Calculated properties

compound  case  theory  remark  result
β-Ga2O3 (C2/m) with Sb on 1.67% of the Ga sites (6.3×10²⁰ cm⁻³)  periodic array of neutral dopants, site beside 6 O, at the undoped r2SCAN lattice, site symmetry m, no spin-orbit coupling  r2SCAN meta-GGA  not checked against measurements; another form is close in energy, and other methods may prefer it  conduction band velocity normalized to the undoped band's at the level one electron per dopant would reach (corrected for the dopant array's band folding) 0.94; retained spectral weight (unfolded conduction band, at the level for 1 electron/dopant) 87 %; site-projected CB weight on Sb (at the filling level for 1 electron/dopant) 2.1 %; projected weight of the undoped conduction band on the atom to be replaced, at the level one electron per dopant would reach 0.9 %
Ga-site-doped GaN (P63mc, [Sn]/([Sn]+[Ga]) = 2.78%, N_Sn = 1.2×10²¹ cm⁻³)  periodic array of neutral dopants, at the undoped r2SCAN lattice, no spin-orbit coupling  HSE06 on r²SCAN geometries  not checked against measurements  band velocity at the Fermi surface normalized to the undoped band's (corrected for the dopant array's band folding) 0.96; fraction of spectral weight remaining in the unfolded band at the Fermi surface (FS) 78 %; site-projected band weight on Sn (Fermi surface) 8.8 %; replaced-atom character of the undoped band at the Fermi surface 1.0 %
antimony-doped Si3Ge (P-4m2) containing 3.8×10²⁰ cm⁻³ of substitutional Sb_Ge (3.12% of that sublattice)  ordered alloy, periodic array of neutral dopants, at the undoped r2SCAN lattice, no spin-orbit coupling  TASK on r²SCAN geometries  not checked against measurements  band velocity at the Fermi surface normalized to the undoped band's (corrected for the dopant array's band folding) 1.01; fraction of spectral weight remaining in the unfolded band at the Fermi surface (FS) 96 %; site-projected band weight on Sb (Fermi surface) 4.2 %; replaced-atom character of the undoped band at the Fermi surface 1.3 %
4H-SiC:Sb (P63mc, 1.56% of C sites, [Sb] = 7.6×10²⁰ cm⁻³)  periodic array of neutral dopants, site beside 4 Si (hexagonal), at the undoped r2SCAN lattice, site symmetry 3m, no spin-orbit coupling  r2SCAN meta-GGA  not checked against measurements; another form is close in energy, and other methods may prefer it  band velocity at the Fermi surface normalized to the undoped band's (corrected for the dopant array's band folding) 0.98; fraction of spectral weight remaining in the unfolded band at the Fermi surface (FS) 95 %; site-projected band weight on Sb (Fermi surface) 3.2 %; replaced-atom character of the undoped band at the Fermi surface 0.3 %